{"compound": "Ca2BiNbO6", "space_group": "Pmm2", "method": "SevenNet-l3i5 (machine-learned potential)", "V/N [Å3/atom]": 17.2}